Computed values

With rev-vdW-DF2, we obtain for Al(CH3)3 adsorbed on Al-terminated Al3Ti(110) precovered with 17.9 Ti per nm² (supercell area of 1.4 nm²) (remark: the surface itself rearranges; the program warned about an electronic state; an adsorbed state may be short-lived; it may split as it lands) a smallest bond length between Al of the adsorbate and Ti of the surface of 2.76 Å, a smallest bond length between C of the adsorbate and Ti of the surface of 2.23 Å and a longest Al-C bond length in the adsorbate of 2.28 Å.